Computed values

- amorphous gallium-zinc oxide (5:1 Ga:Zn), Ga atom (bonded to 4 O; 2.47 Å from the defect) at an O vacancy holding two H (charge +2; as one H on metal and a hydroxyl; the missing O was bonded to 3 Ga; nearest metals Ga at 1.8 Å, Ga at 1.9 Å, Ga at 2.2 Å, Ga at 3.4 Å and Ga at 3.7 Å): r2SCAN (remark: not checked against measurements; a learned potential made the glass; without the cell's charged background, about 0.2 eV higher per unit of positive charge; with the core hole its sign may differ) initial-state contribution to the Ga 1s binding energy shift from the average over Ga atoms in the defect-free film -0.54 eV, Ga 1s binding energy shift in the initial-state approximation, relative to the same atom without the defect 0.41 eV
- amorphous InGaZnO4 (cooled at 270 K/ps), Ga atom (bonded to 4 O; 3.28 Å from the defect) at an O vacancy holding one H (charge -1; as H on metal; the missing O was bonded to 1 In, 1 Ga and 2 Zn; nearest metals Ga at 1.9 Å, Zn at 2.4 Å, Zn at 2.5 Å, In at 2.9 Å and Ga at 3.4 Å): r2SCAN (remark: not checked against measurements; a learned potential made the glass; it may ionize in a larger cell; metals trap two of the electrons, and in HSE06 such forms are almost never as stable as charge +1; without the cell's charged background, about 0.2 eV higher per unit of positive charge; with the core hole its sign may differ) initial-state contribution to the Ga 1s binding energy shift from the average over Ga atoms in the defect-free film 0.27 eV, Ga 1s binding energy shift in the initial-state approximation, relative to the same atom without the defect -0.24 eV
- amorphous Ga2O3, Ga atom (bonded to 4 O; to 5 O without the defect; 3.80 Å from the defect) at an O vacancy (charge +2; the missing O was bonded to 3 Ga; nearest metals Ga at 2.1 Å, Ga at 2.4 Å, Ga at 3.0 Å, Ga at 3.2 Å and Ga at 3.5 Å): r2SCAN (remark: not checked against measurements; a learned potential made the glass; the structure isn't a minimum in HSE06; includes a lasting rearrangement of the glass; without the cell's charged background, about 0.2 eV higher per unit of positive charge; with the core hole its sign may differ) initial-state contribution to the Ga 1s binding energy shift from the average over Ga atoms in the defect-free film 0.27 eV, Ga 1s binding energy shift in the initial-state approximation, relative to the same atom without the defect 0.17 eV
- amorphous phase of In-Ga-Zn-O with 1:2:1 cation stoichiometry, Ga atom (bonded to 4 O; 3.89 Å from the defect) at an O vacancy holding one H (charge -1; as H on metal; the missing O was bonded to 3 Ga; nearest metals Ga at 1.4 Å, Zn at 2.0 Å, Ga at 2.3 Å, Zn at 3.0 Å and Ga at 3.2 Å): r2SCAN (remark: not checked against measurements; a learned potential made the glass; metals trap two of the electrons, and in HSE06 such forms are almost never as stable as charge +1; without the cell's charged background, about 0.2 eV higher per unit of positive charge; with the core hole its sign may differ) initial-state contribution to the Ga 1s binding energy shift from the average over Ga atoms in the defect-free film 0.10 eV, Ga 1s binding energy shift in the initial-state approximation, relative to the same atom without the defect 0.28 eV
- amorphous In-Ga-Zn oxide (In:Ga:Zn = 1:4:1), Ga atom (bonded to 4 O; to 5 O without the defect; 2.05 Å from the defect) at an O vacancy (charge +2; the missing O was bonded to 3 Ga; nearest metals Ga at 2.0 Å, Ga at 2.1 Å, Ga at 2.2 Å, Ga at 2.9 Å and Ga at 3.5 Å): r2SCAN (remark: not checked against measurements; a learned potential made the glass; includes a lasting rearrangement of the glass; without the cell's charged background, about 0.2 eV higher per unit of positive charge; with the core hole its sign may differ) initial-state contribution to the Ga 1s binding energy shift from the average over Ga atoms in the defect-free film 0.61 eV, Ga 1s binding energy shift in the initial-state approximation, relative to the same atom without the defect 0.50 eV
- amorphous In-Ga-Zn oxide (In:Ga:Zn = 1:1:2), Ga atom (bonded to 4 O; 3.40 Å from the defect) at an O vacancy (charge +2; the missing O was bonded to 1 In, 1 Ga and 2 Zn; nearest metals Zn at 2.4 Å, Zn at 2.4 Å, Ga at 2.6 Å, Zn at 3.3 Å and Ga at 3.4 Å): r2SCAN (remark: not checked against measurements; a learned potential made the glass; includes a lasting rearrangement of the glass; without the cell's charged background, about 0.2 eV higher per unit of positive charge; with the core hole its sign may differ) initial-state contribution to the Ga 1s binding energy shift from the average over Ga atoms in the defect-free film 0.30 eV, Ga 1s binding energy shift in the initial-state approximation, relative to the same atom without the defect -0.28 eV
- amorphous In-Ga-Zn oxide (In:Ga:Zn = 4:2:3), Ga atom (bonded to 4 O; 3.36 Å from the defect) at an O vacancy holding one H (charge -1; as H on metal; the missing O was bonded to 3 In; nearest metals In at 1.4 Å, In at 2.1 Å, In at 2.3 Å, Zn at 2.9 Å and Zn at 3.3 Å): r2SCAN (remark: not checked against measurements; a learned potential made the glass; it may ionize in a larger cell; metals trap two of the electrons, and in HSE06 such forms are almost never as stable as charge +1; without the cell's charged background, about 0.2 eV higher per unit of positive charge; with the core hole its sign may differ) initial-state contribution to the Ga 1s binding energy shift from the average over Ga atoms in the defect-free film -0.36 eV, Ga 1s binding energy shift in the initial-state approximation, relative to the same atom without the defect -0.10 eV
- amorphous phase of In-Ga-Zn-O with 1:3:6 cation stoichiometry, Ga atom (bonded to 4 O; 3.54 Å from the defect) at an O vacancy (charge 0; the missing O was bonded to 1 In, 1 Ga and 1 Zn; nearest metals Ga at 1.7 Å, In at 1.8 Å, Zn at 2.5 Å, Zn at 3.3 Å and Zn at 3.5 Å): r2SCAN (remark: not checked against measurements; a learned potential made the glass; with the core hole its sign may differ) initial-state contribution to the Ga 1s binding energy shift from the average over Ga atoms in the defect-free film -0.39 eV, Ga 1s binding energy shift in the initial-state approximation, relative to the same atom without the defect 0.10 eV
- amorphous phase of In-Ga-Zn-O with 1:3:2 cation stoichiometry, Ga atom (bonded to 5 O; to 4 O without the defect; 3.64 Å from the defect) at an O vacancy (charge 0; the missing O was bonded to 2 In and 1 Ga; nearest metals Ga at 1.6 Å, In at 1.7 Å, In at 2.2 Å, Zn at 2.7 Å and Ga at 2.7 Å): r2SCAN (remark: not checked against measurements; a learned potential made the glass; with the core hole its sign may differ) initial-state contribution to the Ga 1s binding energy shift from the average over Ga atoms in the defect-free film 0.36 eV, Ga 1s binding energy shift in the initial-state approximation, relative to the same atom without the defect 0.14 eV